DFT results

When In2AlP2Bi (P3m1) is calculated with PBE, the mean density of states in a window of roughly ±0.2 eV centred on EF is 0.204 states/eV per atom.